Computed values

formula & symmetry & method & cell volume per atom [A^3/atom] \\
\hline
Ag$_{2}$HgSnTeSe$_{3}$ & P1 & HSE06+D3 & 28 \\
HfMoTc & Cmcm & r²SCAN & 17 \\